Simulation summary

r2SCAN run on C in Fd-3m, in shear on (110) along [001], other stresses relaxed (remark: on a coarse k-mesh that may miss the band edges) finished: Eg at the highest stress reached with r2SCAN = 0.78 eV
HSE06 run on Σ = 17 [001](410) symmetrical tilt boundary in diamond cubic germanium (remark: from thin grains and few k-points, so it can be tenths of an eV off) finished: theoretical bandgap = 0.87 eV, topmost occupied level with respect to the bulk VBM = -0.28 eV, lowest empty level referenced to the bulk CBM = -0.12 eV
r2SCAN run on HfO2 in P2_1/c, baddeleyite structure, a < b < c, β = 100°, (101)[010] shear, all other stress components relaxed (remark: on a k-mesh that may miss the band edges) finished: theoretical band-gap energy under 15.8% shear deformation = 4.87 eV, theoretical band-gap energy under 16.5% shear deformation = 4.93 eV, theoretical band-gap energy under 17.5% shear deformation = 5.02 eV
HSE06 on r²SCAN geometries run on CaF2 in Fm-3m, cubic fluorite, shear plane (111), shear direction [11-2], all other σij = 0 (remark: past the first instability in r2SCAN; on a coarse k-mesh that may miss the band edges) finished: Eg at the highest stress reached with r2SCAN = 8.48 eV
r2SCAN run on GaAs in F-43m, ordered alloy formed by replacing 1 out of every 4 Ga atoms with Al, Ga3AlAs4 (P-43m), uncharged cell, pure shear stress on (111) along [11-2], other stresses zero (remark: on a coarse k-mesh that may miss the band edges) finished: bandgap between the highest occupied and lowest unoccupied states at the maximum of the r2SCAN stress–strain curve (zero if the guest species contributes free carriers) = 0.00 eV
r2SCAN run on CoSi in P2_13, free-standing [110] nanowire (d = 0.55 nm), wire stoichiometry Co7Si7, 14 atoms in the 1D unit cell (remark: partly reconstructed from the ideal cut; magnetic here, unlike the bulk, perhaps spuriously) finished: theoretical band gap = 0.18 eV
dielectric-dependent range-separated hybrid r²SCAN run on free-standing monolayer phosphorene finished: theoretical bandgap = 2.15 eV
HSE06 on r²SCAN geometries run on AlN in P6_3mc, ordered alloy formed by replacing 1 out of every 8 Al atoms with Fe, WZ structure, P3m1 Al7FeN8 cell, charge state q = 0, (10-10)[-12-10] shear loading, other σij = 0 (remark: on a coarse k-mesh that may miss the band edges) finished: bandgap between the highest occupied and lowest unoccupied states at the maximum of the r2SCAN stress–strain curve (zero if the guest species contributes free carriers) = 2.43 eV
HSE06 on r²SCAN geometries run on Al2O3 in R-3c, corundum structure, under hydrostatic tension (remark: past the first instability in r2SCAN; on a coarse k-mesh that may miss the band edges) finished: Eg at the highest stress reached with r2SCAN = 4.10 eV
HSE06 on r²SCAN geometries run on Si3N4 in P63/m, β-Si3N4-type structure, in uniaxial strain normal to (10-10), lateral lattice held (remark: on a coarse k-mesh that may miss the band edges) finished: Eg at the highest stress reached with r2SCAN = 2.78 eV
HSE06 on r²SCAN geometries run on SiC in F-43m, under (111)[11-2] shear, all other stress components relaxed (remark: on a coarse k-mesh that may miss the band edges) finished: Eg at the highest stress reached with r2SCAN = 0.00 eV
HSE06 on r²SCAN geometries run on CdTe in F-43m, in tension along [111], other stresses relaxed (remark: on a coarse k-mesh that may miss the band edges) finished: Eg at the highest stress reached with r2SCAN = 0.82 eV
HSE06 run on Σ31 (651)[-111] symmetric tilt grain boundary in diamond-cubic Si (remark: from thin grains and few k-points, so it can be tenths of an eV off; may depend on the cell's size) finished: theoretical bandgap = 1.40 eV, topmost occupied level with respect to the bulk VBM = -0.03 eV, lowest empty level referenced to the bulk CBM = 0.23 eV
PBEsol run on Σ51 (117)[1-10] symmetric tilt grain boundary in rock-salt MgO (remark: from thin grains and few k-points, so it can be tenths of an eV off; the two grains' band edges are offset, which narrows the gap) finished: theoretical bandgap = 3.31 eV
HSE06 on r²SCAN geometries run on GaN in P63mc, wurtzite structure, in biaxial tension in (10-10), equal strains in the plane, free along its normal (remark: past the first instability in r2SCAN; on a coarse k-mesh that may miss the band edges) finished: Eg at the highest stress reached with r2SCAN = 0.73 eV
HSE06 on r²SCAN+rVV10 geometries run on MoS2 in P6_3/mmc, polytype 2H, tensile axis [2-1-10], other σij = 0 (remark: the structure may change to another form before the highest stress; on a coarse k-mesh that may miss the band edges) finished: band gap (at r2SCAN+rVV10's highest stress) = 0.46 eV
dielectric-dependent range-separated hybrid r²SCAN run on free-standing monolayer SnS (puckered) finished: theoretical bandgap = 3.08 eV
r2SCAN run on GeTe in R3m, polar rhombohedral structure, in tension along [0001], other stresses relaxed (remark: on a k-mesh that may miss the band edges) finished: theoretical Eg at 7.5% strain in tension = 0.47 eV, theoretical Eg at 8.8% strain in tension = 0.43 eV, theoretical Eg at 10% strain in tension = 0.39 eV, theoretical Eg at 11% strain in tension = 0.37 eV, theoretical Eg at 12.5% strain in tension = 0.34 eV, theoretical Eg at 15% strain in tension = 0.27 eV
r2SCAN run on NaCl in Fm-3m, cleavage fracture on (111) planes, cleaved between atomic layers 1.62 Å apart, one surface Na-terminated and the other Cl-terminated (remark: on a k-mesh that may miss the band edges) finished: theoretical Eg with the two halves rigidly pulled apart by 0.15 Å = 5.83 eV, theoretical Eg with the two halves rigidly pulled apart by 0.3 Å = 5.52 eV, theoretical Eg with the two halves rigidly pulled apart by 0.45 Å = 5.14 eV, theoretical Eg with the two halves rigidly pulled apart by 0.6 Å = 4.73 eV, theoretical Eg with the two halves rigidly pulled apart by 0.8 Å = 4.12 eV, theoretical Eg with the two halves rigidly pulled apart by 1.05 Å = 3.34 eV
HSE06 on r²SCAN geometries run on LiTaO3 in R3c, LiNbO3-type structure, in tension along [2-1-13], other stresses relaxed (remark: on a coarse k-mesh that may miss the band edges) finished: Eg at the highest stress reached with r2SCAN = 5.19 eV
rev-vdW-DF2 run on free-standing monolayer MoSSe (Janus 2H) finished: theoretical bandgap = 1.61 eV
r2SCAN run on AlAs in F-43m, cleavage fracture on (110) planes, both surfaces Al–As terminated, initial interplanar distance 2.01 Å at the cleavage plane (remark: on a k-mesh that may miss the band edges) finished: theoretical Eg in the large-separation limit of rigid cleavage = 1.00 eV
r2SCAN run on NbLiO3 in R3c, structure type LiNbO3, shear plane (11-20), shear direction [1-100], other σij = 0 (remark: on a coarse k-mesh that may miss the band edges) finished: Eg at the highest stress reached with r2SCAN = 3.56 eV
r2SCAN run on SiO2 in P3_121, low-quartz structure, shear plane (0001), shear direction [-12-10], all other stresses zero (remark: the indices depend on the axes' setting, which may be turned 180° about c from the usual one; on a k-mesh that may miss the band edges; past the peak, where the crystal may have given way; past the first instability in r2SCAN) finished: theoretical band-gap energy under 14.9% shear deformation = 6.20 eV